gas-phase dissociation AlCl2(OiPr)⁻ → AlCl(OiPr) + Cl⁻ by ωB97M-V//ωB97X-D3(BJ) (remark: not checked against measurements) -> ΔE of dissociation at 0 K 2.36 eV
clean (110) facet of W, inhibitor layer of pinacolborane (bound by HBpin → BC6H12O2* + ½ H2), 1.48 nm² cell by optB88-vdW//r2SCAN+rVV10 (remark: r2SCAN+rVV10 missed its lab check on layers' densities and losses; this form may be reached only by further steps) -> maximum coverage before sites run out or added molecules gain over 1.9 eV less than the first 2.7 molecules per nm²
surface reaction Ir(CF3C(O)CC(CF3)O)_ads → Ir_ads + CF3C(O)CC(CF3)O_ads on Ir(111) by optB88-vdW//rev-vdW-DF2 (remark: the same calculation in rev-vdW-DF2 missed its lab check) -> Ea from the adsorbed reactant 0.95 eV
polar Pca2₁ Hf0.5Zr0.5O2 containing Sc on 6.25% of cation sites together with compensating O-site vacancies on 1.56% of O sites, (111) film at -2% biaxial strain, one quasi-random Hf15Zr15Sc2O63 cell, single domain, axis 1 the long one and 3 along the polarization as counted from fluorite by r2SCAN (remark: not checked against measurements) -> second-order elastic constant C11 408 GPa, second-order elastic constant C22 408 GPa, second-order elastic constant C33 406 GPa, second-order elastic constant C23 141 GPa, second-order elastic constant C13 133 GPa, second-order elastic constant C12 172 GPa